First-principles data

tetragonal Ta-Nb-Sn compound TaNb₂Sn(0 0 1) in P4/nmm by r²SCAN+rVV10 -> surface energy 0.8 J/m2
orthorhombic yttrium scandium sulfide (YScS₃) in Pnma, (0 0 1) surface by r2SCAN meta-GGA -> surface energy 0.9 J/m2
triclinic V₅Cr₂Al₄GaO₁₈(1 1 0) in P1̄ by r2SCAN meta-GGA -> surface energy 1.5 J/m2
rhombohedral neodymium protactinium oxide (NdPa₄O₁₀) in R3̄m, (0001) surface by r2SCAN meta-GGA -> surface energy 0.9 J/m2
orthorhombic Zr-Pt-In compound Zr₅Pt₂In₄(1 1 1) in Pnnm by r2SCAN meta-GGA -> surface energy 1.5 J/m2
trigonal Ga₃Tl₂Li₃K₄F₁₈(112̄0) in P3̄m1 by r2SCAN meta-GGA -> surface energy 0.4 J/m2
hexagonal Ca-Rh-Ga compound CaRh₃Ga₂(213̄0) in P6/mmm by DFT (PBEsol) -> surface energy 1.7 J/m2
CaSi2B2O8 in P-1, (2-10) surface by r2SCAN meta-GGA -> surface energy 0.8 J/m2
Mg2HfO4 in P4122, (001) surface by r²SCAN+rVV10 -> surface energy 1.6 J/m2
hexagonal zirconium tantalum aluminum carbide (Zr₂TaAlC₂) in P6₃/mmc, (101̄0) surface by r2SCAN meta-GGA -> surface energy 1.9 J/m2
Sc8In23MoS47Cl in P1, (111) surface by r2SCAN meta-GGA -> surface energy 0.3 J/m2
tetragonal gallium(III) sulfide(1 1 2) in I4̄2d by r2SCAN meta-GGA -> surface energy 0.4 J/m2
K2PdSnSe4 in I4/mcm, (100) surface by r2SCAN meta-GGA -> surface energy 0.2 J/m2
rhombohedral lithium aluminum titanium oxide (LiAlTi₂O₆) in R3, (101̄4) surface by r2SCAN meta-GGA -> surface energy 1.2 J/m2
hexagonal TaKSeS(112̄2) in P6₃mc by r²SCAN+rVV10 -> surface energy 0.9 J/m2
orthorhombic indium gallium iodide (InGaI₄) in Pnna, (1 1 2) surface by r²SCAN+rVV10 -> surface energy 0.2 J/m2
Hf4Ti2C2N3 in C2/m, (10-1) surface by DFT (PBEsol) -> surface energy 1.9 J/m2
HgScO2 in P2/m, (11-2) surface by r2SCAN meta-GGA -> surface energy 0.6 J/m2
tetragonal SnZn₂SiAs₄(2 1 1) in I4̄ by r2SCAN meta-GGA -> surface energy 0.8 J/m2
Nb4SeS7 in P-3m1, (0001) surface by r²SCAN+rVV10 -> surface energy 0.2 J/m2
ScZrCo2Si2 in P21/m, (20-1) surface by r2SCAN meta-GGA -> surface energy 2.1 J/m2
CaGeI4 in Cmmm, (110) surface by r2SCAN meta-GGA -> surface energy 0.1 J/m2
tetragonal strontium magnesium molybdate(1 1 2) by r2SCAN meta-GGA -> surface energy 1.3 J/m2
Sr12PbBi5PtSc5O36 in P1, (210) surface by r2SCAN meta-GGA (remark: may be polar) -> surface energy 1.2 J/m2
tetragonal HfZn₄Lu₂O₄S₅(1 0 1) in I4̄m2 by r2SCAN meta-GGA -> surface energy 0.8 J/m2
orthorhombic actinium silicide (AcSi) in Cmcm, (0 1 0) surface by r²SCAN+rVV10 -> surface energy 0.9 J/m2
rhombohedral cobalt aluminum oxide (Co₃Al₅O₁₂) in R3, (0001) surface, no spin by r2SCAN meta-GGA (remark: may be polar) -> surface energy 2.1 J/m2
rhombohedral yttrium borate(101̄7) in R3̄c by r2SCAN meta-GGA -> surface energy 1.1 J/m2
tetragonal Os-In-Ga compound OsIn₂Ga(2 1 2) in P4₂/mnm by r²SCAN+rVV10 (remark: may be polar) -> surface energy 1.5 J/m2
monoclinic cesium bismuth oxide (Cs₃BiO) in Cm, (2 0 1) surface by r²SCAN+rVV10 (remark: may be polar) -> surface energy 0.2 J/m2
orthorhombic rubidium zinc beryllium selenide (Rb₂Zn₂BeSe₄) in Ibam, (0 0 1) surface by r2SCAN meta-GGA -> surface energy 0.3 J/m2
triclinic TiVO₅H(1 1̄ 1) in P1̄ by r²SCAN+U+rVV10 -> surface energy 0.6 J/m2